DFT results

Pt4SeS3 (Pm-3m, no. 221) by BEEF-vdW → elastic Debye temperature θD 217.1 K
Mo8Ta3 (100) (C2/m, no. 12), 11.3 Å film by GGA-PBEsol → calculated electronic band gap 0.00 eV
In2Rh (111) (Fm-3m, no. 225), 7.2 Å film by HSE → calculated electronic band gap 0.00 eV
orthorhombic perovskite ZnGeO3 (001), 7.5 Å film by GGA-PBEsol → surface formation energy 1.26 J/m^2
AlCu5Ni2Pt2 (100) (C2, no. 5), 4.2 Å film by r²SCAN+rVV10 (remark: doubtful: it includes the strain energy of another functional's geometry) → surface formation energy 1.94 J/m^2
B20 NiSi, Hf atom occupying a Ni lattice site, 1 in 16 by HSE → mean density of states in a window of roughly ±0.4 eV centred on EF 0.221 states/eV per atom
YRhGe (Pnma) by GGA-PBEsol → calculated electronic band gap 0.00 eV
BaCu2In (P63/mmc) by MACE-MPA-0 (machine-learned potential) → formation enthalpy -0.16 eV per atom
Cu11NiPt4 (Fmmm, no. 69), neutral Pt-on-Cu antisite defect (site 5 of 5), 32-atom cell by HSE12s → mean density of states in a window of roughly ±0.4 eV centred on EF 0.319 states/eV per atom
PtSe2 (R-3m, no. 166), two-dimensional crystal, 5 layers by r²SCAN → conduction band minimum below the vacuum level 4.73 eV
CuSr2Ba (11-20) (R-3m, no. 166), 6.5 Å film by GGA-PBEsol → mean density of states in a window of roughly ±0.2 eV centred on EF 1.422 states/eV per atom
In3Pd2 (11-20) (P-3m1, no. 164), 9.1 Å film by HSE (remark: doubtful: it includes the strain energy of another functional's geometry) → surface formation energy 0.90 J/m^2
SrPt3Si2 (P63/mmc), (10-10) surface, 7.2 Å film by GGA-PBEsol → mean density of states in a window of roughly ±0.2 eV centred on EF 0.449 states/eV per atom
Pt4La3 (R-3, no. 148), Y atom occupying a La lattice site, 1 in 12 by GGA-PBEsol → substitution energy -0.16 eV
PdLa2O2 (I4/mmm, no. 139) by r²SCAN → atomic volume 20.7 Å^3/atom
VInO4-V, P atom occupying an O lattice site (2-fold site), 6.25% P by HSE (remark: doubtful) → calculated largest gap near EF 1.809 eV